adsorbed Si$_2$Cl$_6$ on Si-terminated Mo$_3$Si(110) carrying 14.8 pre-adsorbed F per nm², surface cell area 1.35 nm²
functional: rev-vdW-DF2
remark: the surface itself rearranges; the layer rearranges into a lower form than its reference; may include a further rebuilding of the surface
q$_{ads}$ (Bader): 0.04 e
change in surface work function after adsorption: -0.03 eV
highest harmonic wavenumber of the adsorbate: 594 cm^-1

alpha-Al2O3 (space group R-3c), La on Al's site next to La on Al's site, charge +1, spin 1/2, about C1 symmetry, nucleus: O with 4 Al at 1.84 to 1.99 Å, 2.57 Å from the atom with the most spin
functional: DD-PBE0 on HSE06 geometries
isotropic ¹⁷O hyperfine constant A$_{iso}$: -3.39 MHz
A$_{dip}$(¹⁷O) (A∥ = A$_{iso}$ + 2A_dip): -4.05 MHz
C$_Q$(¹⁷O): 2.38 MHz
spin density integrated over the atom's Voronoi cell: 0.020 electrons